DFT results

transition-state theory on CCSD(T)//PBE0-D3(BJ) predicts that the gas-phase reaction Si(OMe)3(O2CH) → SiH(OMe)3 + CO2 (remark: not checked against measurements) has a log10[k∞(200 °C)/s⁻¹] of -13.8, a log10[k∞(300 °C)/s⁻¹] of -9.2 and a log10[k∞(400 °C)/s⁻¹] of -5.9. rev-vdW-DF2 predicts that MoF6 adsorbed on bare RuAl(110) (coverage 1.00 per nm², reacted: split into MoF5 (on Al and Ru) and F (on Al and Ru), 1 Mo-F bond opened) (remark: the same calculation in r2SCAN+rVV10 missed its lab check; other products may be lower) has a reactive adsorption energy from the gas (negative if exothermic) of -3.29 eV.